Within PBEsol on r²SCAN geometries, vacancy-mediated migration of Na in ditantalum nitride (Ta₂N) in P3̄1m (on Ta's site, paired with a vacancy of Ta, rich limits set by the pure elements or spontaneous vacancies, ignoring other compounds) (remark: the same calculation in r2SCAN missed its lab check; diffusion in real samples may be far faster) is found to have an activation energy of diffusion with equilibrium vacancies (Ta-rich) of 6.58 eV and an activation energy of diffusion with equilibrium vacancies (N-rich) of 4.99 eV. An ordered monolayer of the silanetriol C12H28O3Si (O-H* + R-Si(OH)3 → O-Si(OH)2R* + H2O, R = dodecyl) on β-Si3N4(0001) with 6.0 OH and 6.0 NH per nm² (4 molecules per nm², 2 per cell) was studied in rev-vdW-DF2 (remark: this kind of calculation missed its lab check; such tilts were far too large; the silanes aren't cross-linked), where its mean tilt of the tails from the surface normal equals 41.5 degrees. The H interstitial next to a Sn-on-Zn substitution (Hᵢ–Sn_Zn) in zincite (zinc oxide) (net spin 1 μB at charge +2 and 0 μB at charge +1) was studied in r2SCAN meta-GGA (remark: one charge is never the lowest (negative U); the pair isn't bound at some charges), where its mass-weighted displacement ΔQ between the charge states (+2/+1) equals 2.61 amu^½ Å and its largest displacement of an atom between the charge states (+2/+1) equals 0.29 Å. Within r²SCAN on r²SCAN+rVV10 geometries, a free-standing Hf₀.₅Zr₀.₅O₂ slab (parent phase: polar orthorhombic Pca21, orientation: (001), cation layers: 6) (polar axis c, Hf and Zr in alternate planes, with 1 × (OH⁻ added on the positive face and H⁺ added on the negative face) per 26 Å² cell) (remark: not checked against measurements; rough, as the bare film leaves this phase) is found to have an energy change from the bare film (per pair of charges put on the faces, taking up H2O, negative if favorable) of -0.638 eV.